DFT results

[rev-vdW-DF2//r²SCAN+rVV10] Si(001)-(2×1):H surface with SB steps of the rebonded type, bare only at the reaction site, reaction AsH3(g) → AsH2* + H* (dissociative adsorption) at two neighbouring rebonded atoms at a step's foot (bare Ge and bare Ge), 4.73 nm² cell (remark: r2SCAN+rVV10 missed its lab check on barriers): activation barrier (from the adsorbed state) = 0.15 eV, transition-state energy (relative to the separated reactants) = -0.63 eV, reverse barrier = 1.41 eV